Computed values

[r²SCAN+rVV10] MgCp2 adsorbed on hydroxylated α-Al2O3(0001), with 15.3 bridging OH per nm², coverage 0.73 per nm², intact (remark: partly dissociated, with a bond stretched by over 18%): largest change in C-C bond length on adsorption = 0.023 Å, largest change in C-H bond length on adsorption = 0.014 Å